At the r²SCAN + spin-orbit coupling level, trigonal Cr2C (dichromium carbide) in P-3m1, #164 shows a magnetocrystalline anisotropy constant of 0.24 MJ/m³ and a MCA energy of 0.022 meV per magnetic atom. According to r²SCAN + spin-orbit coupling, trigonal FeTiSbO6 in P-31c, #163 has an orbital moment μL of Fe for spins parallel to the c axis of 0.014 μB and a Fe orbital magnetic moment (spin quantization axis along [1 −1 0]) of 0.016 μB. According to r²SCAN with HSE06 band edges, interstitial H (H(i)) in monoclinic barium gallium oxide Ba4Ga2O7 in P2_1/c, #14 (in the growth environment that most promotes this defect) has a defect formation energy with EF halfway between the VBM and CBM of 0.54 eV. According to r²SCAN + spin-orbit coupling, tetragonal intermetallic V2MoIn in P4/mmm, #123 has a magnetocrystalline anisotropy constant of -0.28 MJ/m³ and a MCA energy of -0.055 meV per magnetic atom.